Simulation summary

In2PSb (space group R3m), P = 3 GPa by PBEsol → length of lattice vector a 4.290 Å, c lattice constant 21.18 Å, ρ 5.642 g cm⁻³, mean NN distance 2.572 Å, shortest In–neighbor distance in the first coordination shell 2.503 Å, distance from In to its farthest first-shell neighbor 2.759 Å
Ge2SbGaTe5 (space group P3m1) by rev-vdW-DF2 → length of lattice vector a 4.200 Å, c lattice constant 16.66 Å, ρ 6.360 g cm⁻³, mean NN distance 2.928 Å, shortest Te–neighbor distance in the first coordination shell 2.789 Å, distance from Te to its farthest first-shell neighbor 3.188 Å
Co4Pd (space group Cmcm), -3% [100] uniaxial strain by PBE → length of lattice vector a 12.73 Å, b-axis lattice constant 4.464 Å, c lattice constant 4.141 Å, ρ 9.654 g cm⁻³, mean NN distance 2.412 Å, shortest Co–neighbor distance in the first coordination shell 2.374 Å
AuScZr2O6 (space group Pmm2) by PBEsol → length of lattice vector a 3.994 Å, b-axis lattice constant 8.644 Å, c lattice constant 4.068 Å, ρ 6.153 g cm⁻³, mean NN distance 2.012 Å